When HfCl4 adsorbed on a full inhibitor layer of (dimethylamino)trimethylsilane (bound by SiMe3(NMe2) → SiC5H14N* + ½ H2; 1.9 per nm²), less one molecule per cell, on bare Cu(110) surface (1.08 nm² cell) is calculated with r2SCAN+rVV10 (remark: the inhibitors move aside, over an unknown barrier), the d(Hf_ads–Cu_surf), shortest is 2.71 Å, the precursor Hf height relative to the top of the undisturbed layer (highest heavy atom) is -2.9 Å and the q_Bader of the adsorbed molecule is -0.52 e.